First-principles data

Q: What does HSE06 give for AlH3 in R-3c?
A: The magnetization M is 0.00 μB/atom.

Q: What does r²SCAN give for RbFeO2 (rubidium ferrite) in Ama2, No. 40?
A: The formation energy per atom is -1.77 eV/atom.

Task: estimate the r²SCAN result for LuNbO6Yb2 in R3, No. 146.
Answer: optical dielectric constant calculated with r2SCAN 12.40

Task: estimate the r²SCAN result for Al3Ni2RhZr3 in P-62m, No. 189.
Answer: G 58 GPa and Young's modulus 154 GPa